Crystal; Space group; Theory; Bulk modulus [GPa]
LiGaSnSe4; I-4; r2SCAN+rVV10; 29
CaFeOSe; Cmc21; DFT-r2SCAN; 65
InSbSe; Pnma; r2SCAN+rVV10; 19
ZrNb3C4; R-3m; DFT-r2SCAN; 291
MgZn2S3; Cmc21; r2SCAN+rVV10; 73
Hg2Zn2TeS3; C2; r2SCAN+rVV10; 63
Sr3PN; Pm-3m; DFT-r2SCAN; 54
ordered Zr0.5Ti0.5Si; Pmc21; DFT-r2SCAN; 150